GaGeAs (P41212)
functional: r²SCANh
formation energy from the elements: -0.22 eV atom⁻¹